DFT results

Formula	Space group	System	experimental value	Functional	Valence band maximum below the vacuum level [eV]
chalcostibite CuSbS2	Pnma	(010) surface, 9.6 Å film	CuSbS2 (Pnma): ionisation energy = 4.98 eV (thermally treated, after in vacuo surface cleaning, residual Na and oxide, XPS)	DFT-HSE06	5.73
orthorhombic GeSe2	#43	(100) facet, d_slab = 12.8 Å	-	DFT-PBE	5.42